We ran DFT-r2SCAN on Sr3P14 in No. 14 and found that its E(VB) − E(VB−1) is 0.00 eV.

When Li8Co5Fe3O16 in No. 10 is calculated with r²SCAN+U, the volume is 8.5 Å³/atom.

We ran r²SCAN+U on CrO(PO4) in No. 9 and found that its density of states effective mass for electrons is 23 m_e, its 300 K effective density of conduction-band states NC is 2.9e+21 per cm³, its splitting between the lowest CB and the next like-spin CB is 0.00 eV, its hole eff. mass is 4.3 m_e, its hole DOS effective mass is 3.9 m_e and its Nv at 300 K is 1.9e+20 per cm³.

We ran DFT-r2SCAN on CePtH in No. 63 and found that its worst-axis ρ0λ is 25.2 ×10⁻¹⁶ Ω m² and its transport spin polarization is -28 %.

When Ag5HgCl12 in No. 2 is calculated with r²SCAN+rVV10, the volume is 24.4 Å³/atom.

When Ca2LaAl in No. 99 is calculated with DFT-r2SCAN, the volume is 34.6 Å³/atom.

When NiPtF6 in Fm-3m is calculated with r²SCAN+U, the avg. spin mag. moment per Ni (own + induced) is 2 μB.

When ScZr2Rh in I4/mmm is calculated with DFT-r2SCAN, the enthalpy of formation is -0.44 eV/atom.

When SrMnRhP2 in I-4m2 is calculated with DFT-r2SCAN, the d ln M/d ln V is 0.74 and the bulk modulus under hydrostatic loading is 73.0 GPa.

We ran r²SCAN+U on MnTaWO6 in No. 102 and found that its magnitude of CQ(Ta) is 1754 MHz, its position of the highest-frequency peak in the tantalum NQR spectrum is 339 MHz, its electric field gradient Vzz at W is -6.12 ×10²¹ V/m² and its EFG asymmetry (W) is 0.06.

We ran DFT-r2SCAN on Ag5Zn2Al5 in No. 12 and found that its hyperbolic window width is 0.00 eV and its ⟨ε2^inter⟩ (800–2500 nm) is 79.

When AgPb2NpS5 in Cmc21 is calculated with r²SCAN+rVV10, the silver site moment is -0.06 μB and the neptunium site moment is 2.43 μB.

We ran DFT-r2SCAN on TaNbRhCu in Pmmm and found that its interband ε2 at 3 eV is 14 and its interband ε2 at 5 eV is 11.

When HoMg2Cu9 in P63/mmc is calculated with DFT-r2SCAN, the shear modulus G is 47.3 GPa, the modulus of elasticity is 125 GPa, the Poisson's ratio is 0.32, the density is 7.68 g/cm^3, the bulk modulus under hydrostatic loading is 114 GPa and the universal anisotropy is 0.05.

We ran DFT-r2SCAN on RbEu4F10 in No. 139 and found that its Eu–F nearest-neighbor distance is 2.34 Å and its Rb–F nearest-neighbor distance is 2.82 Å.

We ran r²SCAN+rVV10 shifted to the HSE06 gap on BaAgPuTe3 in No. 63 and found that its long-wavelength refractive index is 2.78, its electronic part of the relative permittivity (εel) is 7.74, its refractive index at a wavelength of 589 nm is 2.88, its long-wavelength birefringence is 0.109, its Δn at 589 nm is 0.109 and its direct absorption onset at α = 1 μm⁻¹ is 1.61 eV.